## ThB2C (R-3m)
MACE-MPA-0 (machine-learned potential) results
remark: without LO-TO splitting
highest phonon wavenumber at q = 0 (without LO–TO splitting): 1302 cm^-1

## Al1 As1 B1 N1 (No. 187), on the lattice of AlBNP
PBE+D3(BJ) results
compression modulus: 113 GPa

## C2 Si1 Ti1 (No. 156)
GW (G0W0@PBEsol) results
calculated direct band gap: 1.772 eV

## Ba1 Nb1 O6 Pb1 Zr1 (No. 99)
DFT-r2SCAN results
remark: doubtful: it includes the strain energy of another functional's geometry
ΔHf: -2.86 eV per atom

## Na3 S3 Sb1 Se1 (No. 160), -2.25% biaxial strain in the (0001) plane
PBE+D3 results
calculated direct band gap: 1.754 eV

## Ge1 O2 S2 Si1 (No. 65)
PBE+D3 results
calculated bandgap energy: 0.00 eV

## As1 Ce1 Cr1 S1 (No. 129)
DFT-PBE results
remark: doubtful
electronic density of states near the Fermi level (within about 0.2 eV): 0.682 states/eV per atom

## Cu1 Ti1 (No. 221), on the lattice of CuZr
RPBE results
remark: doubtful
electronic density of states near the Fermi level (within about 0.2 eV): 0.867 states/eV per atom
spin polarization near the Fermi level: 6.08 %

## CoBr2 (cobalt dibromide), 2D form
DFT-HSE06 results
E_vac − E_VBM: 7.04 eV

## PbHfO2S (P4/mmm), at 10 GPa
DFT-PBE results
average electron effective mass: 0.17 m0

## InSe, sheet, -1.6% uniaxial strain in its plane, at right angles to a shortest lattice vector
DFT-PBE results
E_strain: 1.332 meV/atom
σ2D (uniaxial, tensile positive): -0.742 N/m

## La2 Mg1 O4 (No. 139), +2.4% uniaxial strain along [110], other dimensions held
PBE+rVV10L results
average electron effective mass: 0.59 m0